chlorine transfer from adsorbed MoO2Cl2 to the Si-terminated (10-11) surface of hexagonal MoSi2 to form adsorbed MoO2Cl
functional: RPBE//rev-vdW-DF2
remark: this method puts whole depositions too far uphill
reaction energy (each species adsorbed separately): -0.45 eV

MoO2I2(ads) on Mo5Si3(110) with Si termination
functional: rev-vdW-DF2
remark: this method missed its lab check on binding energies
harmonic free energy of adsorption at 10 Pa (200 °C): -1.96 eV
harmonic free energy of adsorption at 10 Pa (300 °C): -1.66 eV
harmonic free energy of adsorption at 10 Pa (400 °C): -1.37 eV

the reaction H2* + F* → HF* + H* on Mo/N-terminated β-Mo2N(001)
functional: r2SCAN+rVV10//rev-vdW-DF2
remark: not checked against measurements
reaction energy (each species adsorbed separately): 1.22 eV

bare Mo(110), reaction HfCl4 → HfCl3* + Cl* at a full inhibitor layer of butylphosphonic acid (bound by BuPO3H2 → PC4H10O3* + ½ H2; 5.9 per nm²), less one molecule per cell,, 1.54 nm² cell, gas at 10 Pa
functional: transition-state theory on r2SCAN+rVV10
remark: not checked against measurements; a lower path may exist; an unconfirmed saddle; the reference layer relaxed to a lower form; the top may be a constrained point on the way into the layer; with estimated vibrations
log10 of the prefactor of the reaction from the adsorbed state in s⁻¹ (250 °C): 12.5
log10 of the rate constant of the reaction from the adsorbed state in s⁻¹ (250 °C): -3.6

clean (0001) surface of ruthenium, surface Ru atom (bonded to 9 Ru, and to C of the adsorbate; level with the adsorbate-free surface's top heavy atom; one of 3 alike) beside the adsorbed product of the step InMe3 → InMe2* + Me*, 0.99 nm⁻² coverage
functional: PBEsol ΔSCF on r2SCAN+rVV10 geometries
remark: its lab check passed, but had no case like this; the product may have lower forms
core-level Ru 3d5/2 binding energy (from the Fermi level, calibrated to one measured line): 279.81 eV
core-level Ru 3d5/2 binding-energy shift (relative to the substrate's own line): -0.18 eV

AlMeCl2 adsorbed on bare Ge(100), with buckled dimers (p(2×2)), intact molecule, surface coverage 0.78 nm^-2
functional: ωB97M-V//r2SCAN+rVV10
remark: the same calculation in r2SCAN+rVV10 missed its lab check; counts from the monomer, though the vapour can be largely dimers
adsorption energy (negative if bound): -1.79 eV

4H-SiC (space group P6₃mc) with 1.56% of the Si atoms replaced by P (7.6×10²⁰ cm⁻³), ordered neutral k-site dopants, 4 C neighbors, undoped-host lattice (r2SCAN), site sym. 3m, w/o SOC
functional: LAK on r2SCAN geometries
remark: the same calculation in HSE06 missed its lab check; another form is close in energy, and other methods may prefer it
calculated change in the band gap (undoped host with as many electrons in jellium): -0.019 eV
optical effective mass (undoped host with as many electrons in jellium): 0.432 m_e
unscreened plasma energy (undoped host with as many electrons in jellium): 1.55 eV

NbSi2 (10-10) in P6_422, outer planes as cut: Si2/Nb/Si2/Si at depths of 0.0/0.7/1.3/2.0 Å
functional: rev-vdW-DF2
remark: not checked against measurements
surface energy (at mid-range chemical potentials): 2.4 J/m²
surface energy (Si-poor limit): 2.5 J/m²
surface energy (Si-rich limit): 2.3 J/m²

GaSb, point defect Ti_i
functional: r2SCAN+rVV10 with HSE06 band edges
remark: a lower state may be missing; a further charge may be stable
lowest stable charge: 0.00 e

gaseous Pd(allyl)(OH)⁺, doublet, cation of: (allyl)(hydroxo)palladium
functional: ωB97X-D3(BJ)
shortest Pd-C distance (center to ligand): 2.146 Å
longest Pd-C distance (center to ligand): 2.192 Å
Pd-O distance: 1.864 Å
O-Pd-allyl angle: 178 degrees

ZnInGaO4 in R3m, Sb on Zn's site, ordered model, charge +3
functional: r2SCAN meta-GGA
distance from Sb to O (the 3 nearest O): 1.91 Å
stretching force constant between Sb and O (the 3 nearest O): 20.6 eV/Å²
distance from Sb to O (the 4th nearest O): 1.93 Å
stretching force constant between Sb and O (the 4th nearest O): 17.1 eV/Å²
distance from Sb to O (the 5th nearest O): 2.20 Å
stretching force constant between Sb and O (the 5th nearest O): 1.2 eV/Å²

isolated neutral Ne–Mn diatomic system, lowest state identified, spin-unrestricted SCF
functional: scalar-relativistic r2SCAN
net number of unpaired spins (2.6 Å apart): 5
net number of unpaired spins (2.8 Å apart): 5
net number of unpaired spins (3 Å apart): 5
net number of unpaired spins (3.25 Å apart): 5